Calculated properties

| crystal | space group | system | theory | donor level (0/1+) above E_v [eV] | donor ionization energy (0/1+) [eV] |
|---|---|---|---|---|---|
| AgCuCdSnSe4 | I-4, no. 82 | H at an interstitial site | HSE06 | 0.61 | 0.00 |